wurtzite AlN co-doped with Ca (8.33% of cation sites) and Zr (8.33% of cation sites), fully relaxed Al40Ca4Zr4N48 supercell, one special quasi-random structure by DFT-r2SCAN (remark: not checked against measurements) → lattice constant a 3.211 Å, lattice constant c 5.057 Å